Q: What does r2SCAN+SOC give for Sc3RuC4 in C2/m (r2SCAN structure, axes b < c < a)?
A: The mean Fermi velocity is 4.15 ×10⁵ m/s.

Q: What does transition-state theory on r2SCAN+rVV10 give for the reaction [C6H5N3]* + Mo(CO)6 → [C6H5N3]Mo(CO)5* + CO at a full inhibitor layer of benzotriazole (bound by benzotriazole → C6H5N3*; 2.0 per nm²) on bare tungsten(110) (cell footprint 1.48 nm², gas pressure set to 10 Pa) (remark: not checked against measurements; with estimated vibrations)?
A: The log10 of the prefactor of the reaction from the adsorbed state in s⁻¹ (250 °C) is 13.1 and the log10 of the rate constant of the reaction from the adsorbed state in s⁻¹ (250 °C) is 0.3.

Q: What does transition-state theory on rev-vdW-DF2//r2SCAN+rVV10 give for the reaction O-H* + HfCl4 → O-HfCl3* + HCl on 4H-SiC(0001) slab with every top-layer silicon atom terminated by one OH group (cell footprint 0.98 nm², gas pressure set to 10 Pa) (remark: this method missed its lab check on sticking probabilities; an unconfirmed saddle; on the hexagonally stacked one of this polytype's two terraces; with estimated vibrations)?
A: The Arrhenius activation energy of the reaction from the adsorbed state (250 °C) is 0.31 eV, the log10 of the rate constant of the reaction from the adsorbed state in s⁻¹ (250 °C) is 10.9, the log10 of the reverse rate constant in s⁻¹ (250 °C) is 5.4 and the log10 of the reaction probability per collision (250 °C) is -0.1.

Q: What does r2SCAN-D4//PBE0-D3(BJ) give for the gas-phase reaction TeH(SiH3) → Te + SiH4 (remark: not checked against measurements; spin-orbit coupling is treated only roughly)?
A: The reaction enthalpy at 298 K is 158.5 kJ/mol.

Task: estimate the HSE06 result for titanium replacing dysprosium (Ti_Dy) in C-type dysprosium oxide (substitutional site 8a, coordination number 6 with O ligands, mean bond length at the site 2.28 Å) (remark: this method missed its lab check on levels).
Answer: zero phonon line (hole capture at charge 0) 3.72 eV, relaxation energy (hole capture at charge 0) 1.20 eV, mean phonon energy (hole capture at charge 0) 64 meV, lower bound on the Huang Rhys factor (hole capture at charge 0) 18.7, classical barrier to nonradiative capture (hole capture at charge 0) 1.31 eV and emission peak if radiative (hole capture at charge 0) 2.51 eV

Q: What does ωB97X-D3(BJ) give for gaseous BeMe⁻ (singlet, anion of: methylberyllium)?
A: The Be-C distance is 1.742 Å.

Task: estimate the r2SCAN+rVV10 result for H2 adsorbed on amorphous SiO2 surface of 4.1 OH/nm² carrying the O-MoOF3* product of the MoOF4 step O-H* + MoOF4 → O-MoOF3* + HF (1.45 nm² periodic slab model) (remark: one patch of a glass that a learned potential made; the slab has a lower form).
Answer: change in the cell's dipole moment on adsorption (positive if its positive end points outward) 0.00 e Å, zero-point correction to the adsorption energy 0.04 eV and harmonic entropy of adsorption (250 °C, 1 bar) -62 J/(mol K)

Task: estimate the HSE06 on r2SCAN+rVV10 geometries result for polar orthorhombic (Pca21) HfO2 with V on 3.12% of the cation sites and N on 1.56% of the anion sites (stress-free, one quasi-random Hf31VO63N cell, uniform polarization reversal with the polar and spacer layers swapping roles).
Answer: theoretical band gap (at the transition state) 4.06 eV

Q: What does r2SCAN ΔSCF on r2SCAN+rVV10 geometries give for a surface Ta atom (bonded to 5 N, and to Cl of the adsorbate; 0.6 Å below the adsorbate-free surface's top heavy atom; one of 4 alike) beside intact adsorbed HfCl4 on clean, distorted cubic TaN(100) surface (adsorbed at a surface density of 0.65 × 10¹⁴ per cm²) (remark: its lab check passed, but had no case like this; the thin slab distorts; the surface is metastable, as it has a lower form; the slab is probably too thin, so it may be 0.4 eV off)?
A: The core-level Ta 4f7/2 binding-energy shift (relative to the substrate's own line) is -0.22 eV, the initial-state part of the Ta 4f7/2 shift (relative to the substrate's own line) is -0.31 eV and the final-state (screening) part of the Ta 4f7/2 shift (relative to the substrate's own line) is 0.09 eV.

Task: estimate the LC-ωPBE-D3(BJ)/SMD//B3LYP-D4 result for the reaction HCl + In(OH)2(OGa(OH)2(H2O))(H2O) → Ga(OH)3(H2O) + InCl(OH)2(H2O) in water (1 M undissociated species in pure water, implicit solvent only) (remark: checked against only a few measurements).
Answer: Gibbs energy of reaction at 25 °C -53.2 kJ/mol

Task: estimate the CCSD(T)//ωB97X-D3(BJ) result for ScCl3(OH2) → ScCl2(OH2) + Cl (gas phase) (remark: not checked against measurements).
Answer: bond dissociation energy at 0 K 5.38 eV

Task: estimate the HSE06 result for a vacancy on the tin sublattice (V_Sn) in rutile tin dioxide in P42/mnm (charge -3, spin 1/2, about C1 symmetry, nucleus: O with 2 Sn at 2.06 to 2.10 Å, with the most spin).
Answer: isotropic ¹⁷O hyperfine coupling a -50.9 MHz, axial ¹⁷O hyperfine coupling b (A∥ = a + 2b) -133 MHz, quadrupole coupling eQVzz/h of ¹⁷O -14.1 MHz, field-gradient asymmetry η 0.70, net spin on the atom (in its Voronoi cell) 0.910 electrons and net s spin on the atom (in its PAW sphere) 0.013 electrons

Task: estimate the r2SCAN result for a Zn atom (bonded to 4 O; 3.52 Å from the defect) at an O vacancy holding two H (charge 0; as two H on metals; the missing O was bonded to 3 In and 1 Zn; nearest metals Zn at 2.1 Å, In at 2.2 Å, In at 2.3 Å, In at 2.5 Å and Zn at 3.1 Å) in amorphous indium gallium zinc oxide with an atomic ratio of In:Ga:Zn = 4:2:3 (remark: not checked against measurements; a learned potential made the glass; with the core hole its sign may differ).
Answer: initial-state Zn 1s binding-energy shift (relative to its element's mean in the defect-free film) 0.13 eV and initial-state Zn 1s binding-energy shift (relative to the same atom without the defect) 0.01 eV

Task: estimate the harmonic transition-state theory on r2SCAN+rVV10//rev-vdW-DF2 result for the reaction Mo(PF2)2(PF3)3* → Mo(PF2)(PF3)3* + PF2* on Mo(110) (remark: the same calculation in rev-vdW-DF2 missed its lab check on barriers; the path may not begin at the reactant's pose).
Answer: log10 of the backward rate constant in s⁻¹ (300 °C, per site at unit coverages) 8.0

Q: What does harmonic transition-state theory on rev-vdW-DF2 give for AlBrI2* → AlBrI* + I* on the Al-terminated Al3Ta(110) surface (remark: this method missed its lab check on barriers)?
A: The log10 of the forward rate constant in s⁻¹ (200 °C) is 8.7, the log10 of the forward rate constant in s⁻¹ (300 °C) is 9.3, the log10 of the forward rate constant in s⁻¹ (400 °C) is 9.8, the log10 of the backward rate constant in s⁻¹ (300 °C, per site at unit coverages) is 11.5 and the log10 of the reaction probability per collision from the gas (300 °C) is 0.0.

Q: What does r2SCAN+rVV10 give for Y-substituted polar orthorhombic Hf0.5Zr0.5O2 with Y on 6.25% of cation sites and 1.56% of the O sites vacant to compensate it (-2% biaxial strain relative to the polar phase's (001) plane, lowest-energy orientation for this phase, one Hf15Zr15Y2O63 SQS cell) (remark: not checked against measurements)?
A: The energy relative to the polar Pca21 film is -24.6 meV per formula unit.